Simulation summary

Q: What does r2SCAN give for LaCo6Si6 (P6/mmm)?
A: The interband part of Im ε(ω) at a photon energy of 0.5 eV is 55, the interband part of Im ε(ω) at a photon energy of 0.75 eV is 26, the interband part of Im ε(ω) at a photon energy of 1 eV is 24, the interband part of Im ε(ω) at a photon energy of 1.25 eV is 25, the interband part of Im ε(ω) at a photon energy of 1.5 eV is 27 and the interband part of Im ε(ω) at a photon energy of 2 eV is 10.

Q: What does r2SCAN give for Ag5As (#38)?
A: The interband part of Im ε(ω) at a photon energy of 3 eV is 7.2 and the interband part of Im ε(ω) at a photon energy of 5 eV is 4.7.

Q: What does r2SCAN give for Ti3ZnCN (#164)?
A: The interband part of Im ε(ω) at a photon energy of 0.5 eV is 65, the interband part of Im ε(ω) at a photon energy of 0.75 eV is 46, the interband part of Im ε(ω) at a photon energy of 1 eV is 37, the interband part of Im ε(ω) at a photon energy of 1.25 eV is 31, the interband part of Im ε(ω) at a photon energy of 1.5 eV is 23 and the interband part of Im ε(ω) at a photon energy of 2 eV is 18.

Q: What does r2SCAN give for Tb3WB7 (#63)?
A: The interband part of Im ε(ω) at a photon energy of 0.5 eV is 56, the interband part of Im ε(ω) at a photon energy of 0.75 eV is 27, the interband part of Im ε(ω) at a photon energy of 1 eV is 23, the interband part of Im ε(ω) at a photon energy of 1.25 eV is 19, the interband part of Im ε(ω) at a photon energy of 1.5 eV is 15 and the interband part of Im ε(ω) at a photon energy of 2 eV is 14.

Task: estimate the r2SCAN result for NiPdAs (#62).
Answer: interband part of Im ε(ω) at a photon energy of 0.5 eV 83, interband part of Im ε(ω) at a photon energy of 0.75 eV 35, interband part of Im ε(ω) at a photon energy of 1 eV 30, interband part of Im ε(ω) at a photon energy of 1.25 eV 26, interband part of Im ε(ω) at a photon energy of 1.5 eV 27 and interband part of Im ε(ω) at a photon energy of 2 eV 22

Task: estimate the r2SCAN result for Rh5Pt3 (#123).
Answer: interband part of Im ε(ω) at a photon energy of 0.5 eV 190, interband part of Im ε(ω) at a photon energy of 0.75 eV 87, interband part of Im ε(ω) at a photon energy of 1 eV 61, interband part of Im ε(ω) at a photon energy of 1.25 eV 46, interband part of Im ε(ω) at a photon energy of 1.5 eV 39 and interband part of Im ε(ω) at a photon energy of 2 eV 29

Task: estimate the r2SCAN result for Ba2Ag3Zn2 (#12).
Answer: interband part of Im ε(ω) at a photon energy of 3 eV 6.0 and interband part of Im ε(ω) at a photon energy of 5 eV 3.6

Task: estimate the r2SCAN result for Ti2Ga2Al (#83).
Answer: interband part of Im ε(ω) at a photon energy of 3 eV 16 and interband part of Im ε(ω) at a photon energy of 5 eV 15